{"formula": "Ag2CdSnSe2Te2", "sg": "Ama2", "xc": "OFR2", "remark": "doubtful: it includes the strain energy of another functional's geometry", "energy relative to the Fmm2 order [meV/atom]": 68.16}
{"formula": "ordered AgGe0.5Si0.5Te2", "sg": "#40", "xc": "OFR2", "remark": "doubtful: it includes the strain energy of another functional's geometry", "energy relative to the Fmm2 order [meV/atom]": 38.25}